First-principles data

When Mn2NiPt9 (space group P-3m1) (+1.6% biaxial strain in the (0001) plane) is calculated with PET-OMat-S (machine-learned potential), the volume per atom is 15 Å³ per atom. When ordered HgSe0.8Te0.2 (space group R3m) (+2.4% [0001] uniaxial strain) is calculated with r2SCAN meta-GGA, the volume per atom is 31 Å³ per atom. When Al2Co6ZrY3 (space group R3m) is calculated with GGA-PBEsol, the volume per atom is 15 Å³ per atom. When InRh2CaSi (space group I4mm) (P = 5 GPa) is calculated with r2SCAN meta-GGA, the volume per atom is 18 Å³ per atom. We ran HSE06 hybrid DFT on InZnScLu (space group I4/mmm) (-3% biaxial strain parallel to (110)) and found that its volume per atom is 21 Å³ per atom. We ran r2SCAN meta-GGA on Ge2Si7C (space group R3m) and found that its volume per atom is 19 Å³ per atom. We ran r²SCAN+rVV10 on chromium diselenide (CrSe2) (space group Pa-3) and found that its volume per atom is 19 Å³ per atom. When BaMg4La (space group F-43m) is calculated with AM05, the volume per atom is 30 Å³ per atom.